Calculated properties

Within DFT (r2SCAN), a neutral vacancy on the Ni sublattice in NiGaS$_2$Br$_2$ in Pmm2, No. 25 (24-site supercell, all Δμ = 0 relative to the elemental phases) (remark: doubtful: it includes the strain energy of another functional's geometry) is found to have a defect formation energy of 2.74 eV. Within DFT-PBEsol, a neutral Fe vacancy in TaFe2 in Fd-3m (24-atom cell, Fe-rich) is found to have a defect formation energy of 2.48 eV. Within WC, a neutral vacancy on the O sublattice (3-fold site) in o-hafnium oxide in Pca2$_1$, No. 29 (O-rich limit, 24-atom supercell) (remark: doubtful: it includes the strain energy of another functional's geometry) is found to have a defect formation energy of 6.72 eV. A neutral H interstitial in Ta2PdS6 in C2/m (27-atom cell, from the pure elements) was studied in DFT-PBE (remark: doubtful: it includes the strain energy of another functional's geometry), where its defect formation energy equals 0.22 eV. Within DFT (r2SCAN), a neutral Cd interstitial in CdSe in Cmc21 (under -0.8% of biaxial strain in the (11-20) plane, 32-atom cell, Cd-rich) (remark: doubtful: it includes the strain energy of another functional's geometry) is found to have a defect formation energy of 2.23 eV. A neutral Nb-on-Ta antisite in TaNbC2 in P4/mmm (32-atom cell, from the pure elements) was studied in DFT-PBE (remark: doubtful: it includes the strain energy of another functional's geometry), where its defect formation energy equals 0.05 eV. Within SevenNet-l3i5 (machine-learned potential), a neutral Ta interstitial in Hf2ZrTaO8 in Amm2 (24-atom cell, from the pure elements) is found to have a defect formation energy of 5.44 eV. A neutral In-on-As antisite defect in In$_2$BP$_2$As in I-4m2, No. 119 (30-site supercell, all Δμ = 0 relative to the elemental phases) was studied in DFT (LDA) (remark: doubtful: it includes the strain energy of another functional's geometry), where its defect formation energy equals 1.29 eV. Within DFT-PBEsol, a neutral Sc-on-Zn antisite defect in InScZnO$_4$ in R3m, No. 160 (28-site supercell, all Δμ = 0 relative to the elemental phases) is found to have a defect formation energy of -3.92 eV. A neutral Ge vacancy (next to 2 S and 3 Se) in a sheet of Ge4SSe3 (32-atom cell, from the pure elements) was studied in DFT-PBE (remark: doubtful: it includes the strain energy of another functional's geometry), where its defect formation energy equals 0.77 eV. A neutral vacancy on the C sublattice (next to 1 Hf and 5 Zr) in ordered Hf$_{0.5}$Zr$_{0.5}$C in P4/nmm, No. 129 (32-site supercell, all Δμ = 0 relative to the elemental phases) was studied in DFT-PBEsol, where its defect formation energy equals 1.28 eV. Within r2SCAN+D4, a neutral Al-on-In antisite defect in ordered In$_{0.5}$Al$_{0.5}$N in Pmn2$_1$, No. 31 (32-site supercell, all Δμ = 0 relative to the elemental phases) (remark: doubtful: it includes the strain energy of another functional's geometry) is found to have a defect formation energy of -2.72 eV. Within DFT-PBE, a neutral Mg interstitial in Mg$_2$CdZn$_3$O$_6$ in P3m1, No. 156 (36-site supercell, all Δμ = 0 relative to the elemental phases) is found to have a defect formation energy of -0.73 eV. A neutral vacancy on the N sublattice (site 2 of 3) in Mo$_2$Ta$_2$CN$_3$ in P3m1, No. 156 (32-site supercell, all Δμ = 0 relative to the elemental phases) was studied in PET-MAD-S 1.6 (machine-learned potential), where its defect formation energy equals 2.53 eV. A neutral vacancy on the O sublattice (site 2 of 2) in Na$_2$CdSiO$_4$ in C222$_1$, No. 20 (32-site supercell, all Δμ = 0 relative to the elemental phases) was studied in LAK (remark: doubtful: it includes the strain energy of another functional's geometry), where its defect formation energy equals 4.83 eV. Within RPBE, a neutral vacancy on the Zn sublattice in zinc selenide (ZnSe) (Zn-rich limit, 32-atom supercell) (remark: doubtful: it includes the strain energy of another functional's geometry) is found to have a defect formation energy of 2.44 eV. A neutral Ti-on-Ir antisite defect in TiIrO$_4$ in I-4m2, No. 119 (30-site supercell, all Δμ = 0 relative to the elemental phases) was studied in DFT-PBE, where its defect formation energy equals -7.81 eV. A neutral Nb-on-Ta antisite defect in TaNbO$_5$ in Pmc2$_1$, No. 26 (28-site supercell, all Δμ = 0 relative to the elemental phases) was studied in DFT-PBEsol (remark: doubtful: it includes the strain energy of another functional's geometry), where its defect formation energy equals 0.63 eV. Within DFT-PBE, a neutral vacancy on the Ga sublattice (site 2 of 3) in ordered Ga$_{0.6}$Al$_{0.4}$As in R3m, No. 160 (40-site supercell, all Δμ = 0 relative to the elemental phases) is found to have a defect formation energy of 3.25 eV. Within r2SCAN+rVV10, a neutral vacancy on the Si sublattice (next to 4 Si) in ordered Ge$_{0.25}$Si$_{0.75}$ in P3m1, No. 156 (Si-rich limit, 72-atom supercell) (remark: doubtful) is found to have a defect formation energy of 2.79 eV. A neutral F vacancy (3-fold site) in Y3SiF5 in P-62m (27-atom cell, from the pure elements) was studied in SevenNet-0 (machine-learned potential), where its defect formation energy equals 5.81 eV. A neutral vacancy on the In sublattice (next to 1 P and 3 Sb) in ordered InP$_{0.4}$As$_{0.2}$Sb$_{0.4}$ in Cm, No. 8 (30-site supercell, all Δμ = 0 relative to the elemental phases) was studied in r2SCAN+D3(BJ) (remark: doubtful: it includes the strain energy of another functional's geometry), where its defect formation energy equals 2.52 eV. A neutral vacancy on the Mo sublattice in ordered W$_{0.5}$Mo$_{0.5}$Te$_2$ in P-6m2, No. 187 (24-site supercell, all Δμ = 0 relative to the elemental phases) was studied in rev-vdW-DF2, where its defect formation energy equals 2.94 eV. A neutral vacancy on the In sublattice in ordered In$_{0.5}$Al$_{0.5}$As$_{0.5}$Sb$_{0.5}$ in R3m, No. 160 (28-site supercell, all Δμ = 0 relative to the elemental phases) was studied in PET-OMat-S+D3(BJ) (machine-learned potential), where its defect formation energy equals 3.05 eV.